First-principles data

When the etch step (*Si)2SiH2 → the surface without it + SiH2(g) (SiH2 leaving; once the site has reacted with 1 H2) on Si(100)-(2×1):H with one H per dimer atom (simulation box with 1.18 nm² in-plane area) is calculated with r2SCAN+rVV10, the dipole moment change Δμ$_z$ per cell (z pointing out of the surface, after minus before the step, any volatile product removed) is -0.03 e Å.
We ran ωB97M-V//ωB97X-D3(BJ) on the gas-phase dissociation MoCp2Me⁻ → MoCpMe + Cp⁻ (remark: not checked against measurements) and found that its dissociation energy at 0 K is 3.06 eV.
We ran RPBE//rev-vdW-DF2 on the reaction Al(C2H5)3F* → Al(C2H5)2F* + C2H5* on Al-terminated Al3Ti(110) and found that its reaction barrier measured from the adsorbed reactant is 0.64 eV.
When the gas-phase ion-pair formation e⁻ + nPrCOOH → CH3CH2CH2CO2⁺ (as loosely held pieces) + H⁻ + e⁻ (parent molecule: butyric acid) is calculated with PBE0-D3(BJ)//ωB97X-D3(BJ) (remark: not checked against measurements), the reaction threshold energy from thermochemistry at 0 K is 10.29 eV.
We ran harmonic transition-state theory on optB88-vdW//rev-vdW-DF2 on the elementary step Ta(CH$_3$O)(NH)* → Ta(CH$_3$O)N* + H* on the N-terminated (10$\bar{1}$1) surface of ε-phase TaN (remark: the same calculation in rev-vdW-DF2 missed its lab check on barriers) and found that its log10(k$_1$/s⁻¹), forward step, T = 200 °C is 5.6, its log10(k$_1$/s⁻¹), forward step, T = 300 °C is 6.9, its log10(k$_1$/s⁻¹), forward step, T = 400 °C is 7.8 and its log10 of the reverse rate constant in s⁻¹ at 300 °C, per site at unit coverages is 0.0.
When the gas-phase dissociation GeHEt3 → GeEt3 + H is calculated with r2SCAN-D4//ωB97X-D3(BJ) (remark: not checked against measurements), the energy required to break the bond at T = 0 K is 3.49 eV.
We ran RPBE on a near-interface Ga dangling bond with three N back-bonds at Al$_2$O$_3$/Al$_{0.25}$Ga$_{0.75}$N(0001) (0.9 Å into the Al0.25Ga0.75N from interface 1, the Ga face, (0001), of Al0.25Ga0.75N against Al2O3, total charge 0, reaction: Ga-H + HF → Ga-F + H2) (remark: one path at one site in one model; an end point may not be fully relaxed; the products have a lower arrangement; not checked against measurements) and found that its energy of the final state with respect to the neutral passivated site alone and a free HF molecule is 0.66 eV.
We ran r2SCAN meta-GGA on indium impurity at the CSL Σ3 (111)[1$\bar{1}$0] symmetric tilt boundary in face-centred cubic copper (substitutional for Cu in the GB plane, 0.66 nm² per solute) (remark: this method missed its lab check) and found that its segregation energy from substitutional solution in bulk copper (negative when the solute is bound) is 0.01 eV.
When wurtzite AlN containing 33.3 at.% indium relative to total cations ((0001) film with ε$_{xx}$ = ε$_{yy}$ = +1% in the film plane, one Al$_{32}$In$_{16}$N$_{48}$ SQS supercell, all dipoles reversed together via the layered hexagonal structure) is calculated with DFT-LDA (remark: not checked against measurements), the activation barrier for ferroelectric switching is 444.7 meV per formula unit, the energy difference between the reversed and initial states at fixed dopant positions is -0.2 meV per formula unit and the ½ΔP on switching, c-axis component is 123.1 μC/cm².
When intermetallic Ni$_3$Sn$_4$ (space group C2/m) (crystal structure from r²SCAN, cell edges b, c, a in order of increasing length) is calculated with r2SCAN + SOC + Boltzmann transport with a constant mean free path (remark: not checked against measurements), the transverse orbital magnetoresistance Δρ/ρ at Bλ = 100 T nm (averaged over three axes) is 1.4 %, the transverse orbital magnetoresistance Δρ/ρ at Bλ = 1000 T nm (averaged over three axes) is 43 %, the three-axis-averaged longitudinal orbital magnetoresistance at Bλ = 100 T·nm is 0.72 % and the three-axis-averaged longitudinal orbital magnetoresistance at Bλ = 1000 T·nm is 22 %.
We ran transition-state theory on optB88-vdW//r2SCAN+rVV10 on the reaction O-H* + Hf(NMe2)4 → O-Hf(NMe2)3* + HNMe2 (Hf(NMe2)4 = tetrakis(dimethylamido)hafnium) at a full inhibitor layer of bis(dimethylamino)dimethylsilane (bound by SiMe2(NMe2)2 + H* → SiC4H12N* + C2H7N; 1.7 per nm²), less one molecule per cell, on a-HfO$_2$ with a surface OH coverage of 6.7 per nm² (1.19 nm² supercell, gas pressure 10 Pa) (remark: not checked against measurements; one patch of a glass that a learned potential made; other bonds change too; with estimated vibrations) and found that its decadic logarithm of the rate coefficient in s⁻¹ for reaction out of the adsorbed state at 250 °C is 10.6, its decadic logarithm of the reverse reaction rate constant, k in s⁻¹, at 250 °C is 12.5 and its decadic logarithm of the reaction probability per incident molecule at 250 °C is 0.0.
We ran optB88-vdW on rev-vdW-DF2 geometries on an ordered monolayer of the alcohol C12H26O (R-OH → RO* + ½ H2, R = dodecyl) on pristine W(110) (packing density 4.72 molecules/nm², 1 per supercell) (remark: not checked against measurements) and found that its reaction energy per molecule relative to the uncoated surface and gas-phase molecules (negative = favorable) is -2.87 eV.
When the reaction La* + CO(g) → La(CO)* at a top La atom (originally bonded to 9 F) on LaF$_3$(0001) (periodic surface cell, 1.33 nm² in area) is calculated with r2SCAN+rVV10 (remark: not checked against measurements), the ΔE of ligand uptake is -0.37 eV.
We ran r2SCAN meta-GGA on the recoil ejection of SiF3 from the surface of slab of Si$_{0.5}$Ge$_{0.5}$(100)-(2×1) with each dimer atom capped by a single H and HF subsequently added at an areal density of 3.3 nm⁻² (SiF$_3$ recoiling as a unit along the outward normal, bound to the surface by 1 Si–Ge bond, its Si initially 1.40 Å below the uppermost atom, 1.22 nm² supercell at 0 K) and found that its length of the Si-Ge bond anchoring it to the surface prior to recoil is 2.37 Å, its mean Si-F bond length within the group (before the kick) is 1.59 Å and its Σq_Bader of the group before the kick is -0.08 e.
When the etch step HCl(g) → Cl (on 3 W) + H (on 3 W) (HCl breaking its H-Cl bond) on bare WC(0001), ending in W (0.88 nm² cell) is calculated with r2SCAN+rVV10 (remark: not checked against measurements; no saddle was found), the transition-state energy relative to the initial state of the path is 0.00 eV.
When the gas-phase dissociative electron attachment e⁻ + GaMe(OH2) → Ga(OH2) + CH3⁻ is calculated with CCSD(T)//ωB97X-D3(BJ) (remark: not checked against measurements), the reaction threshold energy from thermochemistry at 0 K is 2.63 eV.
When a Zn atom (with a share of the trapped electrons; neighbours O at 1.86, 2.00 and 2.21 Å; nearest metal In at 2.60 Å; 1.64 Å from the defect) at an O vacancy holding one H (charge -1; as H on metal; the missing O was bonded to 1 In, 1 Ga and 2 Zn; nearest metals Zn at 1.6 Å, In at 2.0 Å, In at 2.2 Å, Zn at 2.3 Å and Ga at 3.0 Å) in amorphous 4:2:3 indium-gallium-zinc oxide is calculated with HSE06 on r2SCAN geometries (remark: such values missed their lab check; a learned potential made the glass; it may ionize in a larger cell; metals trap two of the electrons, and in HSE06 such forms are almost never as stable as charge +1; the sign means little, as η is near 1), the C_Q(⁶⁷Zn) is -27.3 MHz and the quadrupolar asymmetry is 0.90.
We ran optB88-vdW//rev-vdW-DF2 on HCOOH* + F* → HCOO* + HF* on Ir(111) (remark: not checked against measurements) and found that its energy change of the surface reaction, each species adsorbed on its own is -0.52 eV.
When the (Zn$_\text{Ga}$–Zn$_\text{Ga}$) defect complex in IGZO (InGaZnO$_4$) (space group P2/m) (Ga and Zn ordered in rows, charge -1, spin 1/2, about Cs symmetry, nucleus: Ga with 5 O at 1.88 to 2.03 Å, 4.0 Å from the atom with the most spin, mean of 2 alike) is calculated with HSE06 hybrid DFT (remark: the isotropic part lacks core polarization), the A$_{iso}$(⁶⁹Ga) is -6.63 MHz and the anisotropic part (A∥ − a$_{iso}$)/2 of the ⁶⁹Ga hyperfine interaction is 0.53 MHz.
When host O atom near the interface of a-HfO$_2$ on a-In$_2$O$_3$ (5.5 Å into the amorphous HfO2 from interface 2, total charge +1, reaction: O-H → H on another O, sought towards the channel's middle) is calculated with r2SCAN meta-GGA (remark: one path at one site in one model; the reactants have a lower arrangement; not checked against measurements), the forward reaction barrier is 0.31 eV and the energy of reaction (final minus initial state) is 0.20 eV.
We ran scalar-relativistic r2SCAN on an isolated pair of neutral Sn and Os atoms (lowest electronic state found, classical scattering by the repulsive part of the potential, by centre-of-mass energy) (remark: not checked against measurements) and found that its elastic momentum-transfer cross section Q$_m$ at 100 eV is 5.57 Å², its elastic momentum-transfer cross section Q$_m$ at 300 eV is 3.65 Å², its elastic momentum-transfer cross section Q$_m$ at 1000 eV is 2.11 Å² and its elastic momentum-transfer cross section Q$_m$ at 3000 eV is 1.19 Å².
We ran r2SCAN+rVV10 on one HF molecule in amorphous hydrogenated silicon nitride (SiN:H) with 20 atomic percent hydrogen (simulation cell Si$_{44}$N$_{62}$H$_{26}$) (at one supercell's bottleneck, ringed by 8 Si and 8 N atoms and centred 1.42 Å from the nearest atom of the empty host, with a closest H–N contact of 1.31 Å) (remark: the glass is a bond-switching model; for the intact gas, which may also react with the glass; one of the path's saddles is unconfirmed, so the barrier may be too low) and found that its length of the jump through the saddle point is 3.8 Å, its Δr$_{max}$ of the glass atoms (initial to final state of the jump) is 0.8 Å, its hopping barrier for that one jump from its shallower minimum, using coarser settings is 0.47 eV and its ΔE‡ for that one hop from the deeper to the shallower site (coarser settings) is 0.51 eV.
When monoclinic (P21/c) ZrO2 with B on 6.25% of the cation sites and compensating vacancies on 1.56% of the O sites (stress-free, one quasi-random Zr30B2O63 cell) is calculated with r2SCAN+rVV10, the Q$_{Bader}$(B), mean is 2.42 e, the Q$_{Bader}$(Zr), mean is 2.68 e and the Q$_{Bader}$(O), mean is -1.35 e.
When the reaction C11H19O2* + H2O → Hthd + OH* at a full inhibitor layer of 2,2,6,6-tetramethyl-3,5-heptanedione (enol) (bound by Hthd + OH* → C11H19O2* + H2O; 1.4 per nm²) on a-SiO$_2$ with a surface OH coverage of 4.1 per nm² (1.45 nm² of surface per supercell) is calculated with r2SCAN+rVV10 (remark: this method missed its lab check on layers' densities and losses; one patch of a glass that a learned potential made; the reference surface relaxed to a lower form; the slab has a lower form), the energy barrier with respect to the adsorbed state is 1.23 eV, the transition-state energy relative to the separated reactants is 0.72 eV, the ΔE$_r$ for forming the adsorbed products from the non-interacting reactants is -0.35 eV, the ΔE, separated reactants → separated products is 0.34 eV and the ΔE$_{des}$ (gaseous product) is 0.69 eV.
When the reaction HfCl4 → HfCl3* + Cl* at a full inhibitor layer of CF3COOH (bound by CF3COOH → C2O2F3* + ½ H2; 6.3 per nm²), less one molecule per cell, on bare Ru(0001) surface (1.57 nm² supercell, gas pressure 10 Pa) is calculated with transition-state theory on r2SCAN+rVV10 (remark: not checked against measurements; from a constrained structure, not a true saddle; includes a rearrangement of the surface; the inhibitors move aside, over an unknown barrier; the top may be a constrained point on the way into the layer; with estimated vibrations), the activation energy of the reaction from the adsorbed state, from the local Arrhenius slope at 250 °C is 0.61 eV, the log10 of the first-order pre-exponential factor for reaction of the adsorbed species in s⁻¹ at 250 °C is 13.0, the decadic logarithm of the rate coefficient in s⁻¹ for reaction out of the adsorbed state at 250 °C is 7.1, the decadic logarithm of the reverse reaction rate constant, k in s⁻¹, at 250 °C is -4.1 and the decadic logarithm of the reaction probability per incident molecule at 250 °C is -7.1.
We ran r2SCAN meta-GGA on the (V$_\text{Ca}$–V$_\text{F}$) defect complex in fluorite calcium fluoride (charge state -1) (remark: such values missed their lab check, which had only other elements) and found that its Ca 2p ΔBE (initial state, defective minus perfect crystal, 3-atom average at 4.0 Å from the defect center) is -0.58 eV and its defect-induced change in the 2p binding energy of one calcium atom 4.8 Å from the center of the defect (initial-state model, relative to the perfect crystal) is -0.71 eV.
We ran ωB97X-D3(BJ) on gaseous SnCl2(PMe3) (name: dichloro(trimethylphosphine)tin) and found that its vibrational zero-point energy is 3.200 eV.
When bis(ethylcyclopentadienyl)ruthenium adsorbed on a full inhibitor layer of acetylacetone (enol) (bound by Hacac → C5H7O2* + ½ H2; 2.7 per nm²) on bare Co(0001) surface (1.47 nm² supercell, gas pressure 10 Pa) is calculated with transition-state theory on optB88-vdW//r2SCAN+rVV10 (remark: not checked against measurements; with estimated vibrations), the log10(equilibrium coverage) of the molecularly adsorbed species at 250 °C, as a fraction of sites and with reactions neglected is -6.0.
We ran r2SCAN molecular dynamics on one impact of a neutral 4 eV Xe atom on bare Pt(111) surface (incidence angle 45° from the surface normal, impact parameters 1.63 and 1.95 Å to two top-layer Pt atoms, slab at 0 K, depth measured from the topmost host atom, positive inward) (remark: one trajectory, not a mean) and found that its depth of the projectile at t = 159.9 fs is -1.96 Å, its depth of the projectile at t = 171.9 fs is -1.93 Å, its depth of the projectile at t = 243.9 fs is -2.38 Å, its depth of the projectile at t = 315.9 fs is -3.14 Å, its depth of the projectile at t = 387.9 fs is -3.90 Å and its depth of the projectile at t = 459.9 fs is -4.63 Å.
We ran HSE06 on r2SCAN geometries on a Zn atom (bonded to 4 O; 3.77 Å from the defect) at an O vacancy (charge +2; the missing O was bonded to 1 Ga and 3 Zn; nearest metals Ga at 2.5 Å, Zn at 2.6 Å, Zn at 2.7 Å, Zn at 2.8 Å and Ga at 3.6 Å) in amorphous GaZnO_x (Ga/Zn = 1/1) (remark: such values missed their lab check; a learned potential made the glass; includes a lasting rearrangement of the glass) and found that its C_Q(⁶⁷Zn) is -33.3 MHz.
When p-toluidine adsorbed on bare (100) face of TiN (1.16 nm² supercell, gas pressure 10 Pa) is calculated with transition-state theory on optB88-vdW//r2SCAN+rVV10 (remark: not checked against measurements), the log10(equilibrium coverage) of the molecularly adsorbed species at 250 °C, as a fraction of sites and with reactions neglected is -0.8.
When a Pca2_1 ZrO$_2$ (001) slab in vacuum (6 cation layers) (c as the polar axis, uptake of 3 H$_2$O per surface plus transfer of 1 H⁺ from the positive to the negative surface, cell area 27 Å²) is calculated with PBEsol on r2SCAN+rVV10 geometries (remark: not checked against measurements; some molecules are loosely bound and turn easily; sensitive to the arrangement of H), the vacuum-level shift on going from the negatively to the positively polarised face is 0.86 eV.